Simulation summary

formula & space group & theory & remark & energy of mixing from In3GaAs3Sb and In3GaN3Sb in the Cm structure [meV/atom] \\
\hline
GaIn3AsN2Sb & Cm, No. 8 & HSE06 & doubtful: it includes the strain energy of another functional's geometry & 2.969 \\
GaIn3As2NSb & Cm, No. 8 & AM05 & doubtful: it includes the strain energy of another functional's geometry & 115.3 \\